First-principles data

According to GGA-PBE, hexagonal Co2Ge in P63/mmc has a density of states within about 0.2 eV of the Fermi energy of 1.112 states/eV per atom. According to PBE+D3(BJ), HfTa$_2$S$_5$Se in P3m1, No. 156 has a computed E$_g$ of 0.00 eV.